Simulation summary

- bare W(110) slab, reaction [C4H7O]* + Mo(cht)(CO)3 → [C4H7O]Mo(cht)(CO)2* + CO (Mo(cht)(CO)3 = tricarbonyl(cycloheptatriene)molybdenum) at a full inhibitor layer of butanal (bound by butanal → C4H7O* + ½ H2; 4.0 per nm²), less one molecule per cell,, 1.48 nm² slab cell, gas phase at 10 Pa: transition-state theory on r²SCAN+rVV10 (remark: not checked against measurements; a spectator ligand has slipped on or left its metal; an unconfirmed saddle; with estimated vibrations) log10 of the first-order pre-exponential factor for reaction of the adsorbed species in s⁻¹ at 250 °C 13.1, lg(k/s⁻¹) for the reaction starting from the adsorbed state, 250 °C -7.8
- amorphous SiO2 with 4.1 OH/nm², reaction O-H* + Ru(EtCp)2 → O-Ru(EtCp)* + EtCpH (Ru(EtCp)2 = bis(ethylcyclopentadienyl)ruthenium) at a full inhibitor layer of tris(dimethylamino)(methyl)silane (bound by SiMe(NMe2)3 + H* → SiC5H15N2* + C2H7N; 1.4 per nm²), less one molecule per cell,, 1.45 nm² slab cell, gas phase at 10 Pa: transition-state theory on r²SCAN+rVV10 (remark: not checked against measurements; one patch of a glass that a learned potential made; the slab has a lower form; with estimated vibrations) log10 of the net rate per site in s⁻¹ at 250 °C, ignoring competing reactions -11.2, log10 of the net rate per site in s⁻¹ at 350 °C, ignoring competing reactions -9.1
- bare Cu(111), reaction C4H11O3Si* + H2 → Si(nBu)(OH)3 + H* at a full inhibitor layer of butyltrihydroxysilane (bound by Si(nBu)(OH)3 → SiC4H11O3* + ½ H2; 5.4 per nm²), 1.48 nm² cell: optB88-vdW//r²SCAN+rVV10 (remark: r2SCAN+rVV10 missed its lab check on layers' densities and losses; the reference surface relaxed to a lower form) reaction energy from the separated reactants to the adsorbed products 0.51 eV, reaction energy between isolated reactants and isolated products, surface annealed 1.57 eV
- amorphous Al2O3 with 7.2 OH/nm², MoO2Cl2 adsorbed on a full inhibitor layer of (dimethylamino)dimethyl(3,3,3-trifluoropropyl)silane (bound by SiMe2(C2H4CF3)(NMe2) + H* → SiC5H10F3* + C2H7N; 1.8 per nm²), less one molecule per cell,, 1.11 nm² slab cell, gas phase at 10 Pa: transition-state theory on r²SCAN+rVV10 (remark: not checked against measurements; one patch of a glass that a learned potential made; the slab has a lower form; with estimated vibrations) base-10 logarithm of the equilibrium fractional coverage of the intact adsorbate at 400 °C, without reactions -2.3
- amorphous Si3N4 film surface with NH2 and NH site densities of 4.3 and 4.3 nm⁻², respectively, reaction [C5H7O2]* + Ru(PhEt)(Et-chd) → [C5H7O2]Ru(PhEt)* + Et-chd (Ru(PhEt)(Et-chd) = (1-ethyl-1,4-cyclohexadiene)(ethylbenzene)ruthenium) at a full inhibitor layer of acetylacetone (enol) (bound by Hacac + NH2* → C5H7O2* + NH3; 3.4 per nm²), 1.16 nm² slab cell, gas phase at 10 Pa: transition-state theory on rev-vdW-DF2//r²SCAN+rVV10 (remark: not checked against measurements; from a constrained structure, not a true saddle; its edge-sharing tetrahedra may be unusually reactive; one patch of a glass that a learned potential made; the products lie above the transition state; the slab has a lower form; with estimated vibrations) log10 of the reactive sticking probability at 250 °C -21.2
- amorphous WO3 with 4.1 OH per nm² (a model of tungsten's native oxide), reaction C4H10O3P* + H2 → BuPO3H2 + H* at a full inhibitor layer of butylphosphonic acid (bound by BuPO3H2 + OH* → PC4H10O3* + H2O; 1.4 per nm²), 1.46 nm² cell, gas at 10 Pa: transition-state theory on ωB97M-V//r²SCAN+rVV10 (remark: r2SCAN+rVV10 missed its lab check on layers' densities and losses; a lower path may exist; one patch of a glass that a learned potential made; other bonds change too) log10 of the net rate per site in s⁻¹ at 150 °C, ignoring competing reactions -26.4, log10 of the net rate per site in s⁻¹ at 250 °C, ignoring competing reactions -21.0, log10 of the net rate per site in s⁻¹ at 350 °C, ignoring competing reactions -17.2, log10 of the net rate per site in s⁻¹ at 450 °C, ignoring competing reactions -14.6
- bare Ru(0001) slab, reaction Ru(EtCp)2 → C14H17Ru* + H* (by C-H scission; Ru(EtCp)2 = bis(ethylcyclopentadienyl)ruthenium) at a full inhibitor layer of butyl(dimethylamino)dimethylsilane (bound by SiMe2(nBu)(NMe2) → SiC8H20N* + ½ H2; 1.9 per nm²), less one molecule per cell,, 1.57 nm² supercell: optB88-vdW//r²SCAN+rVV10 (remark: not checked against measurements; the inhibitors move aside, over an unknown barrier) reaction energy from the separated reactants to the adsorbed products -2.57 eV
- bare Pt(111) slab, reaction Ru(tmm)(CO)3 → C7H5O3Ru* + H* (by C-H scission; Ru(tmm)(CO)3 = tricarbonyl(trimethylenemethane)ruthenium) at a full inhibitor layer of pyridine (bound by pyridine → C5H4N* + ½ H2; 4.2 per nm²), less one molecule per cell,, 1.67 nm² supercell: r²SCAN+rVV10 (remark: not checked against measurements; the inhibitors move aside, over an unknown barrier) reaction energy from the separated reactants to the adsorbed products -1.82 eV
- amorphous HfO2 with 6.7 OH/nm², reaction Hf(NMe2)4 → HfC8H24N4(H)* (in which the surface's O-H bond parts, with what it took from the surface in brackets; Hf(NMe2)4 = tetrakis(dimethylamido)hafnium) at a full inhibitor layer of dichlorodimethylsilane (bound by SiMe2Cl2 + H* → SiC2H6Cl* + HCl; 3.3 per nm²), 1.19 nm² slab cell, gas phase at 10 Pa: transition-state theory on rev-vdW-DF2//r²SCAN+rVV10 (remark: not checked against measurements; one patch of a glass that a learned potential made; with estimated vibrations) lg(k/s⁻¹) for the reaction starting from the adsorbed state, 250 °C 2.3
- bare (100) face of TiN, MoCl5 adsorbed on a full inhibitor layer of CF3C2H4SH (bound by CF3C2H4SH → C3H4SF3* + ½ H2; 5.6 per nm²), 1.78 nm² slab cell, gas phase at 10 Pa: transition-state theory on rev-vdW-DF2//r²SCAN+rVV10 (remark: not checked against measurements; with estimated vibrations) base-10 logarithm of the equilibrium fractional coverage of the intact adsorbate at 400 °C, without reactions -11.7
- amorphous MoO3 with an OH density of 4.1 nm⁻², as a model of native Mo oxide, bis(cyclopentadienyl)ruthenium adsorbed, 1.46 nm² slab cell, gas phase at 10 Pa: transition-state theory on rev-vdW-DF2//r²SCAN+rVV10 (remark: not checked against measurements; a structure isn't fully relaxed; an electron probably moves on adsorption; one patch of a glass that a learned potential made; the adsorbed molecule is an ion) base-10 logarithm of the equilibrium fractional coverage of the intact adsorbate at 250 °C, without reactions -4.7
- bare cubic-phase TaN(100) with a distortion, full inhibitor layer of ethanol (bound by EtOH → C2H5O* + ½ H2), 1.54 nm² supercell, coverage of 7.8 molecules/nm²: optB88-vdW//r²SCAN+rVV10 (remark: r2SCAN+rVV10 missed its lab check on layers' densities and losses; its electronic state is in doubt) average ΔE of reaction per molecule -1.89 eV
- bare Mo(110), reaction Mo(CO)6 → Mo(CO)5* + CO* at a full inhibitor layer of diethyl sulfide (bound by Et2S → C2H5S* + C2H5*; 2.6 per nm²), 1.54 nm² cell, gas at 10 Pa: transition-state theory on rev-vdW-DF2//r²SCAN+rVV10 (remark: not checked against measurements; from a constrained structure, not a true saddle; other bonds change too; the inhibitors move aside, over an unknown barrier; the top may be a constrained point on the way into the layer; with estimated vibrations) lg(k/s⁻¹) for the reaction starting from the adsorbed state, 250 °C -4.3
- hydroxylated monoclinic ZrO2(-111), with 4.5 bridging OH per nm², bis(acetylacetonato)dicarbonylruthenium adsorbed, 1.33 nm² cell, gas at 10 Pa: transition-state theory on HSE06-D3(BJ)//r²SCAN+rVV10 (remark: not checked against measurements; crowded by its periodic images; includes a rearrangement of the surface; the adsorbed molecule has a nearly broken bond) base-10 logarithm of the equilibrium fractional coverage of the intact adsorbate at 250 °C, without reactions 0.0
- SiC (4H polytype, (0001) surface, one H bound to each top Si), reaction Si-H* + Hf(OtBu)4 → Si-OtBu* + HfH(OtBu)3 (Hf(OtBu)4 = tetrakis(tert-butoxo)hafnium), 1.56 nm² slab cell, gas phase at 10 Pa: transition-state theory on rev-vdW-DF2//r²SCAN+rVV10 (remark: this method missed its lab check on sticking probabilities; a lower path may exist; on the hexagonally stacked one of this polytype's two terraces; with estimated vibrations) lg(k/s⁻¹) for the reaction starting from the adsorbed state, 250 °C -20.2
- unpassivated (111)-oriented CoSi2 with a terminal Si-Co-Si trilayer, reaction MoF6 → MoF5* + F*, 1.10 nm² slab cell, gas phase at 10 Pa: transition-state theory on optB88-vdW//r²SCAN+rVV10 (remark: r2SCAN+rVV10 missed its lab check on sticking probabilities; a higher saddle may lie on the way; a lower path may exist; a structure isn't fully relaxed; includes a rearrangement of the surface; other bonds change too; the adsorbed molecule has a nearly broken bond; the product can fall back, so it assumes a further step that takes 1 s; the saddle covers only part of the step; the saddle may be that of another motion) log10 of the net rate per site in s⁻¹ at 150 °C, ignoring competing reactions 4.2, log10 of the net rate per site in s⁻¹ at 250 °C, ignoring competing reactions 4.2, log10 of the net rate per site in s⁻¹ at 350 °C, ignoring competing reactions 4.2, log10 of the net rate per site in s⁻¹ at 450 °C, ignoring competing reactions 3.6
- clean p(2×2)-reconstructed Si0.5Ge0.5(100) surface with asymmetric dimers, reaction Si3H8 → Si2H5* + SiH3*, 1.22 nm² slab cell, gas phase at 10 Pa: transition-state theory on HSE06-D3(BJ)//r²SCAN+rVV10 (remark: r2SCAN+rVV10 missed its lab check on sticking probabilities; a lower path may exist; one random arrangement of the alloy; with estimated vibrations) log10 of the net rate per site in s⁻¹ at 150 °C, ignoring competing reactions 3.7, log10 of the net rate per site in s⁻¹ at 250 °C, ignoring competing reactions 2.9, log10 of the net rate per site in s⁻¹ at 350 °C, ignoring competing reactions 2.2, log10 of the net rate per site in s⁻¹ at 450 °C, ignoring competing reactions 1.8
- (2×1)-reconstructed Ge(100) with each dimer atom capped by a single H compared with amorphous SiO2 bearing 4.1 OH/nm², initial uptake of B2H6 with no inhibitor, P_prec = 10 Pa: transition-state theory on optB88-vdW//r²SCAN+rVV10 (no better than guessing on published processes) (remark: r2SCAN+rVV10 missed its lab check on sticking probabilities; first steps on ideal surfaces, not a film's selectivity; one patch of a glass that a learned potential made; the slab has a lower form; this approach missed its lab check on selectivity; uptake on H-terminated Ge is rough) log10(uptake rate on H-terminated Ge / uptake rate on SiO2) at 400 °C -3.5, log10(uptake rate on H-terminated Ge / uptake rate on SiO2) at 500 °C -2.9, log10(uptake rate on H-terminated Ge / uptake rate on SiO2) at 600 °C -2.5